Y6NiI10 (space group P-1), Ti substituting for Y (site 1 of 3), 1 in 12
functional: r2SCAN
net spin moment of the cell: 1 μB
largest spin moment on one atom: 1.104 μB

ScGa3Al2N6 (space group P-4m2), neutral Ga-on-Al antisite, 48-atom cell, from the pure elements
functional: r2SCAN
formation energy: 1.9 eV

AcFBrI, S substituting for F in a sheet, 1 in 9
functional: HSE06
remark: doubtful: it includes the strain energy of another functional's geometry
substitution energy: 5.8 eV

La2BiO2 (space group I4/mmm), Ta substituting for Bi, 1 in 5
functional: HSE06
substitution energy: 5.3 eV

Al2Ni2Sc (space group #129), Ta substituting for Sc (Ta_Sc), 1 in 8
functional: r2SCAN+SOC
density of states within about 0.4 eV of the Fermi level: 0.629 states/eV per atom

MgZnS2 (space group I-42d), (110) surface, 9.8 Å film
functional: r2SCAN+D4
ionization energy: 6.5 eV

2H-NbS2 (space group P63/mmc), Rh substituting for Nb, 1 in 8
functional: HSE06+D3(BJ)
remark: doubtful: it includes the strain energy of another functional's geometry
substitution energy: 1.3 eV

Fe4Hf3Zr (space group #123), (110) slab, 4.4 Å film
functional: r2SCAN
mean distance to the nearest neighbour: 2.542 Å
distance between the film's outermost nuclei: 2.652 Å
shortest distance between two atoms: 2.532 Å

AlGaPd (space group #107)
functional: OFR2
calculated band gap: 0.0 eV

MgS2Te2Zn3 (space group #6)
functional: WC
formation energy: -0.7 eV per atom

Bi2O6U (space group #164), (11-20) slab, 7.8 Å film
functional: r2SCAN
ionization energy: 5.6 eV

GaAlS3, sheet
functional: HSE12s
ionization energy: 7.5 eV

AlGaTl16 (space group #12)
functional: PBEsol
density: 11.29 g/cm³
mean distance to the nearest neighbour: 3.224 Å
lattice constant a: 11.84 Å
lattice constant b: 11.54 Å
lattice constant c: 7.647 Å
β of the conventional cell: 108.7 °

C2F6MgO6S2 (space group #148)
functional: SevenNet-l3i5+D3(BJ) (machine-learned potential)
bulk modulus: 14 GPa

strontium hexafluorogermanate (SrGeF6) (space group #166), (11-20) slab, 10.7 Å film
functional: r2SCAN
surface energy: 0.3 J/m²

Ca5Ga2Al (space group Fmmm)
functional: r2SCAN-L
density of states within about 0.4 eV of the Fermi level: 0.798 states/eV per atom

MoPdTa2 (space group #123), (110) slab, 9.1 Å film
functional: HSEsol
remark: doubtful: it includes the strain energy of another functional's geometry
surface energy: 2.5 J/m²

indium sulphide (In2S3) (space group #55), free-standing 2D crystal, 1 layer
functional: rVV10
hole mass (harmonic mean over directions): 0.677 m_e

BiTe2 (space group #12), free-standing 2D crystal, 2 layers
functional: TM
electron affinity: 3.9 eV

MnMoNbTa (space group #99), (110) slab, 6.6 Å film
functional: PBEsol
work function: 4.7 eV

Cd3SnSe4 (space group I-42m)
functional: r2SCAN+D3(BJ)
remark: doubtful: it includes the strain energy of another functional's geometry
formation energy: -0.5 eV per atom

Hg4Mg4SSeTe6 (space group #8)
functional: r2SCAN
density: 5.663 g/cm³
mean distance to the nearest neighbour: 2.706 Å
lattice constant a: 30.39 Å
lattice constant b: 4.531 Å
lattice constant c: 7.827 Å
β of the conventional cell: 104.9 °

Fe5Sb4 (space group #87)
functional: SOGGA
calculated band gap: 0.0 eV

Al7Ti (space group #225)
functional: r2SCAN+rVV10
density of states within about 0.4 eV of the Fermi level: 0.565 states/eV per atom

V2MnPd8 (space group C2/m), (100) surface, 13.2 Å film
functional: r2SCAN+rVV10
magnetic moment: 0.8 μB per atom

V3W (space group #225), neutral H interstitial (H_i), 32-atom cell
functional: HSE06
density of states within about 0.4 eV of the Fermi level: 1.013 states/eV per atom

FePt2 (space group #194), (10-10) slab, 14.9 Å film
functional: r2SCAN
work function: 4.5 eV

Sb4Te7Y (space group #164)
functional: rVV10
density of states within about 0.4 eV of the Fermi level: 0.427 states/eV per atom

Rh7In (space group Fm-3m), neutral Rh vacancy (next to 12 Rh), 32-atom cell, In-rich
functional: r2SCAN
formation energy: 2.4 eV

Co3NiAg2Sb8 (space group Cm)
functional: HSE06
volume: 20 Å³ per atom

LaAg2Zn (space group R-3m), (11-20) surface, 9.1 Å film
functional: r2SCAN
density of states within about 0.2 eV of the Fermi level: 0.738 states/eV per atom

AsCuO4Pb (space group #2), neutral O vacancy (V_O) (site 1 of 4), 28-atom cell
functional: HSE12
calculated widest gap near the Fermi level: 3.525 eV
calculated gap between filled and empty levels: 3.525 eV